DD-PBE0 on HSE06 geometries gives F on O's site next to Mg on Hf's site in HfZrO4 (Pc) (polar orthorhombic phase, Hf and Zr in alternate (001) planes, charge 0, spin 1/2, on the O site with 1 Hf and 2 Zr at a mean 2.11 Å, about C1 symmetry, nucleus: Zr with 7 O at 2.01 to 2.27 Å, 2.27 Å from the atom with the most spin) (remark: this charge is never the stable one) a quadrupole interaction constant eQV_zz/h for zirconium-91 of -34.4 MHz and a spin density integrated over the atom's Voronoi cell of -0.010 electrons. PBEsol on HSE06 geometries gives the Hf_Al–Zr_Al complex in alpha-aluminum(III) oxide (charge +1, spin 1/2, about C3 symmetry, nucleus: Zr with 6 O at 2.02 to 2.18 Å, part of the defect and with the most spin) (remark: not checked against measurements) a quadrupole interaction constant eQV_zz/h for zirconium-91 of -12.6 MHz. HSE06 predicts that Zr on Al's site next to interstitial N in wurtzite AlN (P63mc) (charge +1, spin 1/2, about C1 symmetry, nucleus: Zr with 6 N at 2.03 to 2.66 Å, part of the defect, 2.06 Å from the atom with the most spin) has a quadrupole interaction constant eQV_zz/h for zirconium-91 of 43.0 MHz, an EFG asymmetry parameter η of 0.56, a spin density integrated over the atom's Voronoi cell of -0.013 electrons, a l = 0 projected spin population in the atom's PAW sphere of -0.002 electrons, a net p-electron spin within the atom's projector augmented-wave sphere of 0.001 electrons and a d-projected spin magnetization within the atom's PAW sphere of -0.015 electrons. HSE06 gives the Nb_Zr–V_O complex in baddeleyite (zirconium(IV) oxide) (charge 0, spin 1/2, on the O site with 4 Zr at a mean 2.21 Å, about C1 symmetry, nucleus: Zr with 6 O at 2.07 to 2.22 Å, 3.39 Å from the atom with the most spin) (remark: not checked against measurements) a quadrupole interaction constant eQV_zz/h for zirconium-91 of -41.2 MHz and an EFG asymmetry parameter η of 0.77.